compound	symmetry	case	functional	remark	result
gaseous RhCl2(NH2)	-	name: amidodichlororhodium	ωB97X-D3(BJ)	a ground state's spin is unsure	zero-point energy 0.776 eV; lowest harmonic wavenumber 62 cm-1; highest harmonic wavenumber 3642 cm-1
gaseous HfCpMe⁻	-	doublet, anion of: (cyclopentadienyl)(methyl)hafnium	ωB97X-D3(BJ)	-	shortest Hf-C distance (center to ligand) 2.260 Å; longest Hf-C distance (center to ligand) 2.622 Å; C-Hf-Cp angle 173 degrees
amorphous phase of In-Ga-Zn-O with 2:1:1 cation stoichiometry	-	In atom (bonded to 5 O; 3.91 Å from the defect) at interstitial H (charge -1; as a hydroxyl; nearest metals In at 2.8 Å, In at 2.8 Å, In at 2.9 Å, In at 3.0 Å and In at 3.1 Å)	r2SCAN	not checked against measurements; a learned potential made the glass; it may ionize in a larger cell; metals trap two of the electrons, and in HSE06 such forms are almost never as stable as charge +1; includes a lasting rearrangement of the glass; without the cell's charged background, about 0.2 eV higher per unit of positive charge; with the core hole its sign may differ	initial-state In 1s binding-energy shift (relative to its element's mean in the defect-free film) 0.14 eV; initial-state In 1s binding-energy shift (relative to the same atom without the defect) -0.10 eV
V_O–H complex near the a-HfO2/a-In3GaZn2O8 interface	-	d_int = 0.8 Å (in a-HfO2, from interface #1)	HSE06	one site in one model; the defect moves or rebonds away from this site; a lower structure may be missing; the passivant doesn't stay bonded at the defect; not checked against measurements	passivation reaction energy (negative if exothermic) exchanging atoms with H2 molecules (Fermi level at mid-gap of amorphous In3GaZn2O8) -1.08 eV
interfacial Si dangling bond with two Si and one Ge neighbours at HfO2/SiO2 on Si0.75Ge0.25(001) coherently strained to Si	-	0.4 Å into the Si0.75Ge0.25 from interface 1, the upper (001) face of Si0.75Ge0.25 against SiO2, total charge +1, reaction: Si-H + H on an anion → bare Si + H2	r2SCAN + transition-state theory with a kT/h prefactor	one path at one site in one model; the same calculation in HSE06 missed its lab check	log10 of the zero-point-corrected reverse rate per second (at 125 °C) 0.7; log10 of the zero-point-corrected reverse rate per second (at 400 °C) 5.9
CaF2	Fm-3m, no. 225	point defect V_F, charge +1, atom: F with 4 Ca at 2.30 to 2.50 Å, 2.5 Å from the defect	r2SCAN	-	Bader charge of F (ground state) -0.85 e; change in the Bader charge of F (from the perfect crystal) 0.00 e
monoclinic HfO2	P21/c, no. 14	(F_O + F_O) complex, charge -1, spin 1/2, on the O site with 3 Hf at a mean 2.08 Å and the O site with 3 Hf at a mean 2.08 Å, about C1 symmetry, nucleus: Hf with 6 O at 2.03 to 2.39 Å and 1 F at 2.33 Å, 3.56 Å from the atom with the most spin	HSE06	-	net spin on the atom (in its Voronoi cell) -0.007 electrons; net s spin on the atom (in its PAW sphere) -0.001 electrons; net p spin on the atom (in its PAW sphere) -0.001 electrons; net d spin on the atom (in its PAW sphere) 0.003 electrons
gaseous Sn(NH2)4	-	name: tetraamidotin	CCSD(T)//ωB97X-D3(BJ)	not checked against measurements	vertical ionization energy 9.22 eV; adiabatic ionization energy 8.48 eV; adiabatic electron affinity 0.04 eV; anion vertical detachment energy 1.35 eV
F⁻-mediated splitting of Ge(SiH3)(OH)2-SiH3 (SiGe model cluster) at its Ge–Si bond under aqueous conditions	-	no further explicit waters, etchant at 1 mol/L, associative path	PBE0-D3(BJ)/SMD//B3LYP-D4	this method missed its lab check; with so few waters the separated reactants lie too high, so the etchant seems too reactive	Gibbs energy of the reactant complex relative to the separated reactants (25 °C) -27.2 kJ/mol; Gibbs energy of the first transition state relative to the separated reactants (Ge-F forms, 25 °C) -12.1 kJ/mol; Gibbs energy of the first intermediate relative to the separated reactants (adduct, 25 °C) -26.3 kJ/mol; Gibbs energy of the second transition state relative to the separated reactants (Ge-Si breaks, 25 °C) 44.0 kJ/mol; Gibbs energy of the second intermediate relative to the separated reactants (with the bond broken and a new group on the center, 25 °C) 38.5 kJ/mol; Gibbs energy of the third transition state relative to the separated reactants (H transfer, 25 °C) 46.5 kJ/mol
gas-phase reaction between WF5 and atomic H yielding WF4 and HF by abstraction	-	-	PW6B95-D3(BJ)//ωB97X-D3(BJ)	the same calculation in ωB97M-V missed its lab check on transition metals' reaction enthalpies; strong spin-orbit coupling is left out	reaction enthalpy at 298 K -107.0 kJ/mol
dissociative electron attachment to gas-phase Pd(O2CH)2 forming O2CH⁻ and Pd(O2CH)	-	-	B2GP-PLYP-D3(BJ)//ωB97X-D3(BJ)	not checked against measurements	thermochemical threshold energy at 0 K -0.14 eV
AlMo3	Pm-3n, no. 223	molybdenum atoms randomly occupying aluminum lattice sites, 6.2 defects per 100 lattice sites, i.e. 25% of the Al sublattice	PBEsol	-	shortest distance from Al to the nearest Al 4.22 Å; shortest distance from Al to the nearest Mo 2.72 Å; shortest distance from Mo to the nearest Mo 2.43 Å